Simulation summary

formula  case  functional  remark  initial-state energy on the reaction path, measured from the bare neutral site and isolated NH3 [eV]  apparent activation energy relative to the separated neutral site and gas-phase NH3 [eV]  EFS relative to neutral site + NH3(g) [eV]
O vacancy in the vicinity of the a-InGaZnO4/a-SiO2 interface (model no. 2)  5.4 Å into the amorphous SiO2 from interface 1, total charge 0, reaction: Si-Si + NH3 → Si-NH2 + H-Si  RPBE  one path at one site in one model; not checked against measurements  0.13  2.34  0.67